Relaxed structures from a DFT study of a regular Hf-O bond near the interface of orthorhombic HfO2(100) on amorphous SiO2

They can include metastable forms and reference structures, such as a clean host or a free molecule. Learned potentials proposed many of the starting structures, and made any amorphous part.

A reaction's end (FHHf50O174Si37), relaxed in r2SCAN:
263
Lattice="11.2608 0 0 0.0512 11.2991 0 0 0 25.829" pbc="T T T"
O 11.164 10.195 0.01
O 6.707 1.05 0.115
O 2.868 6.003 0.118
O 4.934 7.625 0.2
O 9.272 1.878 0.286
O 0.342 6.741 0.296
O 7.236 8.824 0.263
O 4.848 4.112 0.397
O 2.445 10.9 0.393
Hf 2.399 1.808 0.945
Hf 9.079 4.084 0.926
Hf 1.092 4.94 0.947
Hf 3.546 9.28 1.09
Hf 11.25 8.548 1.166
Hf 6.806 10.668 1.241
Hf 5.87 2.76 1.325
Hf 4.608 5.851 1.254
Hf 10.426 0.577 1.413
Hf 8.191 7.345 1.381
O 8.758 10.668 1.727
O 4.222 1.558 1.777
O 10.873 3.652 1.817
O 6.549 6.14 1.842
O 1.851 8.386 1.874
O 0.949 1.044 2.434
O 2.015 3.346 2.43
O 7.669 3.28 2.385
O 5.324 10.011 2.39
O 8.859 5.546 2.543
O 9.893 7.86 2.529
O 3.199 5.518 2.615
O 4.151 7.831 2.621
O 6.465 0.976 2.693
O 10.996 10.152 2.651
O 0.718 6.066 2.917
O 5.286 3.942 3.012
O 7.481 8.575 2.978
O 3.024 10.624 3.011
O 9.768 1.58 3.088
Hf 4.605 0.472 3.59
Hf 0.262 2.794 3.591
Hf 7.029 5.048 3.608
Hf 2.416 7.256 3.587
Hf 9.238 9.614 3.684
Hf 5.631 8.511 3.939
Hf 7.92 1.766 3.981
Hf 3.417 4.009 3.982
Hf 10.264 6.232 3.986
Hf 1.262 10.788 3.958
O 3.482 1.909 4.449
O 5.788 6.443 4.445
O 10.297 4.171 4.485
O 1.244 8.698 4.478
O 8.056 11.005 4.496
O 0.506 1.235 4.998
O 7.258 3.501 5.01
O 9.523 8.023 5.014
O 5.033 10.267 5.007
O 2.735 5.753 5.077
O 1.668 3.485 5.193
O 8.428 5.744 5.161
O 3.909 8.005 5.215
O 10.668 10.282 5.22
O 6.133 1.238 5.267
O 6.908 8.738 5.643
O 9.123 1.963 5.708
O 4.637 4.186 5.699
O 0.174 6.457 5.696
O 2.446 10.988 5.711
Hf 9.058 4.009 6.244
Hf 4.545 6.27 6.23
Hf 0.064 8.55 6.233
Hf 6.819 10.8 6.24
Hf 2.298 1.743 6.256
Hf 8.081 7.341 6.537
Hf 10.322 0.575 6.57
Hf 5.813 2.8 6.621
Hf 1.356 5.058 6.615
Hf 3.631 9.593 6.588
O 10.894 3.914 7.121
O 6.383 6.137 7.063
O 1.903 8.48 7.116
O 8.632 10.726 7.128
O 4.102 1.654 7.194
O 0.841 1.056 7.562
O 7.587 3.357 7.641
O 9.865 7.85 7.58
O 5.394 10.141 7.641
O 3.143 5.579 7.659
O 8.729 5.596 7.782
O 4.267 7.872 7.798
O 10.973 10.109 7.786
O 6.498 1.069 7.9
O 1.976 3.314 7.893
O 7.489 8.459 8.224
O 9.739 1.699 8.313
O 0.778 6.183 8.315
O 5.218 3.881 8.381
O 3.08 10.688 8.394
Hf 6.899 5.125 8.835
Hf 2.504 7.357 8.837
Hf 9.146 9.639 8.838
Hf 0.155 2.813 8.895
Hf 4.756 0.56 8.967
Hf 10.185 6.316 9.098
Hf 1.206 10.712 9.11
Hf 5.677 8.62 9.219
Hf 7.912 1.831 9.278
Hf 3.398 3.99 9.302
O 1.197 8.654 9.644
O 10.271 4.293 9.738
O 5.708 6.533 9.669
O 8.323 11.181 9.914
O 3.55 1.917 10.005
O 0.604 1.159 10.064
O 2.715 5.776 10.222
O 9.571 8.04 10.157
O 7.267 3.62 10.293
O 8.362 5.866 10.347
O 5.182 10.342 10.293
O 10.669 10.252 10.325
O 6.14 1.364 10.511
O 3.855 8.118 10.473
O 1.585 3.49 10.568
O 7.147 8.864 10.693
O 9.259 2.169 10.932
O 4.668 4.306 10.983
O 11.223 6.464 10.986
O 2.215 10.779 11.079
Hf 9.009 4.174 11.417
Hf 4.45 6.371 11.41
Hf 0.08 8.553 11.392
Hf 2.13 1.52 11.458
Hf 9.946 0.378 11.589
Hf 8.208 7.439 11.682
Hf 1.252 5.231 11.807
Hf 6.697 10.599 11.85
Hf 5.831 2.862 11.885
O 6.335 6.545 12.206
O 1.762 8.141 12.272
Hf 3.237 9.458 12.31
O 10.811 3.974 12.425
O 0.248 1.45 12.605
O 8.406 11.204 12.561
F 7.66 3.164 12.72
O 3.03 5.808 12.789
O 9.77 8.007 12.862
O 10.841 10.166 12.896
O 3.347 0.968 12.959
O 8.512 5.6 12.972
O 5.989 1.179 13.063
O 4.513 7.832 13.129
O 7.097 8.802 13.105
O 5.018 10.327 13.142
O 1.894 3.276 13.184
Si 0.281 2.878 13.345
O 4.526 3.336 13.447
Si 6.074 7.615 13.474
O 0.82 5.796 13.736
Si 4.681 0.52 13.766
Si 10.223 9.12 13.989
O 2.551 9.842 14.148
Si 3.188 3.49 14.292
Si 2.292 6.106 14.283
Si 7.862 5.603 14.489
O 6.747 6.808 14.711
O 11.012 2.837 14.821
O 0.226 8.587 14.82
O 6.982 4.311 14.872
H 7.406 3.464 15.023
O 2.96 4.874 15.096
O 9.083 9.395 15.112
O 2.503 7.419 15.186
Si 1.784 8.879 15.172
O 4.702 0.678 15.396
O 2.847 2.378 15.429
O 9.103 5.773 15.491
O 0.534 0.486 15.904
Si 11.112 1.921 16.142
Si 4.064 1.852 16.353
O 5.052 3.14 16.527
O 9.564 1.688 16.552
Si 9.199 9.129 16.725
O 1.687 9.546 16.669
Si 9.627 6.081 16.976
O 9.79 7.671 17.095
Si 0.596 10.662 17.092
O 0.635 2.779 17.255
O 7.525 3.095 17.308
O 10.953 5.211 17.282
O 10.327 10.138 17.298
O 7.719 9.304 17.415
Si 6.047 3.587 17.721
Si 8.753 2.217 17.843
O 3.633 1.432 17.867
O 6.093 5.159 18.14
O 8.632 5.561 18.115
Si 11.153 3.872 18.182
O 0.899 0.141 18.471
O 8.155 0.953 18.631
O 9.784 3.137 18.7
Si 7.047 8.971 18.878
O 5.578 2.739 19.019
Si 7.326 5.839 18.985
O 7.297 7.422 19.203
O 5.439 9.098 19.175
Si 4.249 1.87 19.325
O 0.809 4.221 19.437
O 1.335 6.854 19.665
O 0.63 9.357 19.871
O 7.791 9.968 19.918
Si 0.401 10.943 19.911
Si 8.489 0.097 19.955
O 4.693 0.544 20.111
O 10.108 11.21 20.101
O 3.315 2.691 20.387
O 7.479 5.135 20.424
Si 1.241 5.413 20.404
Si 1.55 8.223 20.51
O 3.094 8.714 20.452
Si 4.701 8.797 20.608
O 2.705 5.141 20.998
O 1.09 0.402 21.108
O 8.029 0.966 21.208
O 5.137 4.331 21.211
O 5.238 7.438 21.314
Si 3.62 3.909 21.448
O 0.201 5.519 21.642
Si 4.724 0.2 21.698
Si 6.627 4.644 21.701
O 5.105 9.929 21.7
O 0.961 7.991 22.011
O 7.31 3.307 22.269
O 3.321 0.454 22.396
Si 7.287 1.707 22.393
Si 1.743 0.652 22.546
O 5.787 1.121 22.489
O 6.513 5.783 22.849
Si 0.423 6.655 22.781
Si 5.477 7.03 22.867
O 3.429 3.659 23.043
O 1.428 2.132 23.127
O 4.084 6.707 23.603
O 10.327 6.75 23.642
O 1.268 10.867 23.64
O 8.119 1.384 23.748
O 6.178 8.235 23.716
O 1.608 6.276 23.791
Si 2.544 2.831 24.122
Si 2.821 6.969 24.618
O 3.333 1.711 24.956
O 2.652 8.49 25.137
Si 7.909 1.895 25.239
Si 10.139 6.404 25.23
Si 5.864 8.67 25.22
Si 1.155 11.04 25.224
O 1.887 3.554 25.476
O 10.642 4.758 25.482
O 7.412 3.394 25.587
O 5.191 10.092 25.612
O 0.587 1.209 25.738
O 8.595 5.854 25.774
O 9.638 7.95 25.822

A reaction's end (FHHf50O174Si37), relaxed in HSE06:
263
Lattice="11.2608 0 0 0.0512 11.2991 0 0 0 25.829" pbc="T T T"
O 9.638 7.974 0.013
O 11.161 10.221 0.038
O 6.707 1.077 0.142
O 2.868 6.013 0.168
O 4.932 7.641 0.221
O 9.267 1.908 0.292
O 0.332 6.764 0.33
O 7.231 8.845 0.266
O 4.865 4.152 0.421
O 2.441 10.92 0.388
Hf 2.391 1.835 0.945
Hf 9.068 4.116 0.948
Hf 1.083 4.957 0.955
Hf 3.54 9.295 1.091
Hf 11.244 8.573 1.193
Hf 5.871 2.792 1.349
Hf 4.612 5.874 1.295
Hf 6.798 10.686 1.256
Hf 10.414 0.607 1.43
Hf 8.187 7.379 1.402
O 8.749 10.706 1.746
O 4.213 1.605 1.785
O 10.857 3.7 1.845
O 6.547 6.19 1.881
O 1.844 8.43 1.898
O 0.933 1.09 2.448
O 7.66 3.323 2.415
O 2.003 3.391 2.428
O 5.306 10.053 2.396
O 8.847 5.589 2.572
O 4.142 7.875 2.641
O 9.878 7.902 2.555
O 6.454 1.015 2.711
O 3.201 5.564 2.659
O 10.983 10.19 2.671
O 0.711 6.117 2.946
O 5.282 3.999 3.027
O 7.471 8.638 2.984
O 3.009 10.679 3.019
O 9.758 1.622 3.106
Hf 4.586 0.511 3.595
Hf 0.25 2.835 3.604
Hf 7.023 5.093 3.639
Hf 2.405 7.293 3.609
Hf 9.228 9.655 3.707
Hf 7.91 1.805 4.008
Hf 3.409 4.053 4.008
Hf 10.256 6.274 4.012
Hf 5.625 8.552 3.956
Hf 1.252 10.83 3.973
O 3.47 1.961 4.454
O 10.293 4.218 4.518
O 5.793 6.495 4.478
O 1.241 8.747 4.504
O 8.056 11.055 4.514
O 0.498 1.281 5.015
O 7.263 3.552 5.047
O 9.521 8.072 5.045
O 5.034 10.311 5.005
O 2.726 5.8 5.111
O 1.657 3.534 5.206
O 8.426 5.8 5.196
O 3.916 8.044 5.236
O 10.667 10.334 5.247
O 6.141 1.29 5.288
O 9.115 2.017 5.749
O 4.641 4.245 5.713
O 0.158 6.509 5.723
O 6.912 8.787 5.67
O 2.441 11.043 5.711
Hf 2.277 1.79 6.258
Hf 9.058 4.064 6.276
Hf 4.541 6.313 6.26
Hf 0.057 8.595 6.257
Hf 6.81 10.846 6.255
Hf 10.307 0.622 6.596
Hf 5.821 2.859 6.641
Hf 1.34 5.108 6.645
Hf 8.075 7.393 6.579
Hf 3.613 9.631 6.591
O 6.387 6.201 7.104
O 1.892 8.51 7.128
O 8.633 10.771 7.133
O 4.094 1.729 7.162
O 10.88 3.952 7.165
O 0.814 1.133 7.588
O 9.852 7.925 7.63
O 5.37 10.191 7.613
O 7.598 3.415 7.699
O 3.126 5.634 7.677
O 8.736 5.657 7.814
O 4.236 7.929 7.828
O 10.985 10.178 7.816
O 6.467 1.155 7.919
O 1.965 3.375 7.901
O 0.75 6.235 8.341
O 7.491 8.516 8.311
O 9.724 1.72 8.415
O 5.231 3.933 8.404
O 3.041 10.769 8.356
Hf 4.698 0.625 8.913
Hf 0.173 2.86 8.928
Hf 6.917 5.176 8.883
Hf 2.472 7.401 8.861
Hf 9.171 9.706 8.856
Hf 10.154 6.391 9.171
Hf 5.664 8.637 9.238
Hf 1.2 10.803 9.15
Hf 7.882 1.884 9.314
Hf 3.401 4.025 9.307
O 5.655 6.543 9.658
O 1.196 8.756 9.653
O 10.267 4.315 9.822
O 8.088 11.166 9.82
O 3.494 1.953 9.915
O 0.639 1.235 10.115
O 2.715 5.81 10.232
O 9.553 8.146 10.218
O 5.119 10.396 10.186
O 7.263 3.677 10.391
O 8.377 5.935 10.379
O 10.629 10.391 10.373
O 3.853 8.147 10.5
O 6.104 1.431 10.598
O 1.601 3.538 10.591
O 6.912 8.845 10.919
O 4.615 4.267 11.031
O 11.262 6.548 10.992
O 9.087 2.141 11.109
O 2.291 10.843 11.133
Hf 4.448 6.368 11.403
Hf 0.107 8.646 11.418
Hf 2.207 1.581 11.486
Hf 9.003 4.229 11.475
Hf 6.699 10.854 11.545
Hf 9.978 0.419 11.781
Hf 1.232 5.258 11.824
Hf 8.208 7.532 11.825
Hf 5.872 3.023 12.062
O 6.36 6.323 12.134
O 1.801 8.215 12.273
Hf 3.345 9.443 12.27
O 8.455 10.76 12.385
O 10.83 3.951 12.495
O 0.366 1.475 12.647
O 3.678 1.17 12.834
O 3.012 5.801 12.798
O 8.765 5.774 12.949
O 9.889 8.135 12.875
O 10.993 10.275 12.961
O 5.171 10.387 13.005
O 4.613 7.725 13.121
O 6.295 1.235 13.157
O 1.955 3.298 13.213
O 7.442 3.795 13.173
Si 0.343 2.883 13.418
Si 6.084 7.192 13.54
O 7.275 8.229 13.522
O 4.619 3.473 13.601
Si 4.9 0.548 13.719
H 8.025 1.327 13.739
F 8.959 1.496 13.805
O 0.813 5.828 13.752
Si 10.332 9.222 14.015
Si 7.796 5.133 14.107
O 2.725 9.862 14.134
Si 3.214 3.524 14.348
Si 2.29 6.113 14.289
O 6.464 5.982 14.589
O 0.34 8.68 14.835
O 11.155 2.744 14.911
O 2.907 4.886 15.149
O 2.579 7.433 15.146
Si 1.916 8.915 15.145
O 9.198 9.573 15.114
O 4.814 0.694 15.344
O 2.895 2.342 15.414
O 8.683 4.978 15.447
O 0.414 0.309 15.977
Si 11.089 1.788 16.205
Si 4.129 1.83 16.316
O 9.514 7.334 16.43
O 5.061 3.161 16.5
O 9.529 1.609 16.586
Si 9.221 8.921 16.612
Si 9.393 5.748 16.694
O 1.851 9.523 16.665
O 10.78 4.984 17.036
Si 0.614 10.455 17.128
O 7.49 3.086 17.276
O 0.591 2.618 17.362
O 7.8 9.136 17.412
O 10.467 9.652 17.369
Si 6.032 3.59 17.716
O 3.698 1.388 17.82
Si 8.685 2.181 17.83
Si 11.057 3.804 18.124
O 6.079 5.16 18.129
O 8.608 5.564 18.078
O 0.948 11.263 18.492
O 8.038 0.954 18.64
O 9.702 3.099 18.703
Si 7.078 8.904 18.874
O 5.556 2.75 19.008
Si 7.323 5.806 18.983
O 5.463 9.048 19.156
Si 4.248 1.853 19.294
O 0.668 4.33 19.343
O 7.308 7.374 19.282
O 1.283 6.893 19.68
Si 8.432 0.093 19.942
O 7.789 9.941 19.889
Si 0.344 10.922 19.948
O 10.059 11.261 20.011
O 4.695 0.546 20.102
O 0.531 9.344 20.084
O 3.291 2.671 20.334
O 7.459 5.063 20.403
Si 1.169 5.434 20.369
O 3.078 8.727 20.385
Si 1.55 8.223 20.564
Si 4.685 8.784 20.577
O 2.639 5.097 20.91
O 0.996 0.451 21.123
O 7.992 0.911 21.237
O 5.083 4.341 21.191
O 5.178 7.436 21.327
Si 3.569 3.894 21.397
Si 4.684 0.189 21.684
Si 6.579 4.621 21.678
O 0.19 5.517 21.658
O 5.065 9.92 21.671
O 1.089 7.926 22.092
O 3.265 0.448 22.349
O 7.233 3.273 22.254
Si 7.242 1.678 22.403
Si 1.694 0.664 22.544
O 5.749 1.08 22.505
O 6.485 5.775 22.813
Si 0.456 6.615 22.823
Si 5.451 7.023 22.871
O 3.366 3.651 22.992
O 1.384 2.134 23.142
O 4.076 6.691 23.634
O 10.354 6.764 23.669
O 6.158 8.22 23.726
O 1.243 10.881 23.652
O 8.082 1.402 23.762
O 1.61 6.206 23.857
Si 2.509 2.846 24.111
Si 2.819 6.952 24.652
O 3.308 1.74 24.948
O 2.647 8.476 25.154
Si 5.859 8.675 25.227
Si 1.143 11.064 25.235
Si 7.9 1.92 25.253
Si 10.14 6.431 25.255
O 1.87 3.573 25.473
O 10.63 4.785 25.508
O 7.409 3.417 25.612
O 5.19 10.097 25.618
O 0.579 1.228 25.755
O 8.595 5.887 25.803

A reaction's end (FHHf50O174Si37), relaxed in HSE06:
263
Lattice="11.2608 0 0 0.0512 11.2991 0 0 0 25.829" pbc="T T T"
O 9.649 7.941 0.002
O 11.182 10.185 0.02
O 6.726 1.046 0.128
O 2.879 5.997 0.115
O 4.948 7.623 0.204
O 9.285 1.879 0.283
O 0.353 6.74 0.298
O 7.248 8.823 0.259
O 4.873 4.12 0.4
O 2.455 10.9 0.395
Hf 2.402 1.802 0.947
Hf 9.09 4.083 0.931
Hf 1.103 4.942 0.956
Hf 3.556 9.279 1.097
Hf 11.258 8.539 1.176
Hf 5.88 2.761 1.328
Hf 4.616 5.85 1.258
Hf 6.815 10.66 1.251
Hf 10.432 0.57 1.413
Hf 8.196 7.343 1.383
O 8.766 10.672 1.735
O 4.227 1.573 1.784
O 10.881 3.671 1.829
O 6.554 6.149 1.855
O 1.86 8.398 1.885
O 0.947 1.046 2.435
O 2.016 3.342 2.434
O 7.671 3.286 2.39
O 5.326 10.016 2.398
O 8.858 5.551 2.549
O 9.891 7.863 2.535
O 3.194 5.519 2.609
O 4.156 7.83 2.623
O 6.468 0.978 2.694
O 11 10.151 2.654
O 0.721 6.086 2.916
O 5.291 3.959 3.007
O 7.484 8.595 2.967
O 3.03 10.639 3.011
O 9.775 1.588 3.081
Hf 4.61 0.474 3.592
Hf 0.263 2.791 3.592
Hf 7.033 5.049 3.612
Hf 2.42 7.255 3.588
Hf 9.242 9.613 3.686
Hf 5.638 8.513 3.943
Hf 7.927 1.765 3.983
Hf 3.422 4.009 3.98
Hf 10.267 6.232 3.989
Hf 1.268 10.786 3.96
O 3.499 1.919 4.459
O 10.312 4.18 4.493
O 5.803 6.453 4.454
O 1.26 8.706 4.486
O 8.071 11.013 4.502
O 0.52 1.233 4.997
O 7.272 3.502 5.01
O 9.534 8.022 5.018
O 5.045 10.27 5.011
O 2.748 5.753 5.075
O 1.678 3.485 5.194
O 8.439 5.745 5.166
O 3.923 8.007 5.218
O 10.679 10.282 5.219
O 6.148 1.24 5.267
O 6.926 8.746 5.635
O 9.14 1.971 5.699
O 4.651 4.195 5.691
O 0.19 6.467 5.69
O 2.461 10.996 5.706
Hf 9.065 4.008 6.245
Hf 4.552 6.27 6.23
Hf 0.071 8.549 6.233
Hf 6.828 10.801 6.24
Hf 2.305 1.742 6.254
Hf 8.086 7.343 6.541
Hf 10.328 0.575 6.568
Hf 5.816 2.802 6.619
Hf 1.361 5.06 6.614
Hf 3.637 9.595 6.591
O 10.901 3.932 7.128
O 6.389 6.15 7.068
O 1.91 8.494 7.122
O 8.642 10.735 7.132
O 4.108 1.67 7.203
O 0.843 1.063 7.557
O 7.587 3.364 7.636
O 9.87 7.854 7.583
O 5.398 10.148 7.643
O 3.144 5.588 7.655
O 8.73 5.603 7.785
O 4.27 7.88 7.799
O 10.98 10.114 7.782
O 6.503 1.074 7.891
O 1.979 3.322 7.893
O 7.496 8.473 8.219
O 9.748 1.718 8.299
O 0.783 6.192 8.308
O 5.223 3.895 8.373
O 3.087 10.701 8.389
Hf 6.901 5.128 8.833
Hf 2.507 7.358 8.835
Hf 9.16 9.636 8.834
Hf 0.161 2.814 8.889
Hf 4.765 0.562 8.964
Hf 10.192 6.312 9.102
Hf 1.214 10.707 9.111
Hf 5.683 8.625 9.219
Hf 7.92 1.831 9.268
Hf 3.404 3.989 9.301
O 1.204 8.656 9.646
O 10.283 4.296 9.747
O 5.723 6.545 9.673
O 8.367 11.194 9.907
O 3.573 1.926 10.028
O 0.619 1.16 10.054
O 2.723 5.775 10.218
O 9.575 8.037 10.159
O 7.277 3.621 10.282
O 10.683 10.247 10.322
O 5.196 10.348 10.295
O 8.373 5.864 10.351
O 6.156 1.369 10.482
O 3.863 8.121 10.466
O 1.599 3.487 10.567
O 7.156 8.872 10.692
O 9.258 2.173 10.925
O 4.683 4.321 10.971
O 11.237 6.466 10.98
O 2.22 10.779 11.073
Hf 9.008 4.17 11.417
Hf 4.45 6.38 11.403
Hf 0.08 8.552 11.391
Hf 2.127 1.515 11.457
Hf 9.926 0.372 11.574
Hf 8.203 7.438 11.681
Hf 1.253 5.222 11.803
Hf 5.821 2.856 11.854
Hf 6.685 10.586 11.868
O 6.332 6.55 12.207
O 1.762 8.153 12.274
Hf 3.227 9.468 12.331
O 10.81 3.97 12.428
O 0.241 1.45 12.585
O 8.394 11.205 12.556
F 7.638 3.169 12.704
O 3.027 5.808 12.78
O 9.765 8.01 12.858
O 10.824 10.166 12.889
O 3.325 0.93 12.968
O 5.965 1.169 13.026
O 8.504 5.603 12.976
O 4.51 7.832 13.121
O 7.09 8.797 13.103
O 1.884 3.263 13.187
O 5.017 10.32 13.165
Si 0.273 2.866 13.341
O 4.505 3.307 13.417
Si 6.067 7.614 13.472
O 0.826 5.783 13.729
Si 4.672 0.521 13.764
Si 10.216 9.123 13.985
O 2.549 9.83 14.168
Si 3.185 3.482 14.281
Si 2.294 6.099 14.274
Si 7.843 5.6 14.485
O 6.734 6.809 14.708
O 10.995 2.804 14.81
O 0.218 8.59 14.812
O 6.961 4.31 14.853
H 7.387 3.474 15.034
O 2.972 4.869 15.079
O 9.08 9.398 15.109
O 2.489 7.406 15.187
Si 1.772 8.867 15.179
O 4.717 0.696 15.389
O 2.854 2.38 15.427
O 9.069 5.751 15.505
O 0.52 0.477 15.921
Si 11.094 1.91 16.143
Si 4.071 1.86 16.349
O 5.048 3.151 16.528
O 9.549 1.681 16.554
Si 9.189 9.124 16.719
O 1.67 9.532 16.674
Si 9.61 6.076 16.977
O 9.774 7.664 17.075
Si 0.584 10.649 17.1
O 0.613 2.781 17.247
O 7.514 3.089 17.305
O 10.937 5.21 17.275
O 10.317 10.124 17.3
O 7.712 9.297 17.415
Si 6.042 3.594 17.72
Si 8.741 2.215 17.842
O 3.643 1.434 17.86
O 6.099 5.164 18.136
O 8.634 5.57 18.137
Si 11.135 3.873 18.175
O 0.884 0.128 18.479
O 8.153 0.959 18.645
O 9.77 3.14 18.69
Si 7.037 8.971 18.877
O 5.568 2.754 19.017
Si 7.321 5.843 18.993
O 7.285 7.425 19.207
O 5.429 9.094 19.174
Si 4.248 1.877 19.318
O 0.782 4.221 19.436
O 1.315 6.843 19.664
O 0.628 9.348 19.87
O 7.774 9.973 19.913
Si 0.388 10.93 19.919
Si 8.482 0.094 19.962
O 4.694 0.556 20.107
O 10.097 11.187 20.106
O 3.31 2.693 20.374
O 7.458 5.137 20.43
Si 1.226 5.405 20.402
O 3.085 8.685 20.44
Si 1.54 8.21 20.504
Si 4.687 8.791 20.604
O 2.695 5.132 20.977
O 1.07 0.387 21.12
O 8.035 0.962 21.218
O 5.123 4.326 21.232
O 5.236 7.446 21.321
Si 3.604 3.904 21.443
Si 4.712 0.205 21.689
Si 6.614 4.643 21.707
O 0.206 5.511 21.654
O 5.07 9.932 21.69
O 0.948 7.985 22.002
O 7.296 3.301 22.265
O 3.31 0.474 22.381
Si 7.283 1.703 22.395
O 5.789 1.105 22.483
Si 1.732 0.645 22.55
O 6.508 5.786 22.848
Si 0.425 6.654 22.785
Si 5.479 7.037 22.871
O 3.388 3.65 23.032
O 1.403 2.116 23.139
O 4.093 6.716 23.611
O 1.282 10.855 23.647
O 10.334 6.743 23.651
O 6.181 8.24 23.718
O 8.112 1.389 23.751
O 1.618 6.299 23.79
Si 2.521 2.823 24.123
Si 2.831 6.973 24.626
O 3.32 1.712 24.953
Si 7.919 1.893 25.244
Si 10.15 6.401 25.238
O 2.669 8.489 25.152
Si 5.874 8.668 25.224
Si 1.166 11.033 25.229
O 1.881 3.546 25.483
O 10.65 4.761 25.495
O 7.424 3.388 25.597
O 5.205 10.086 25.626
O 0.593 1.196 25.742
O 8.608 5.852 25.784
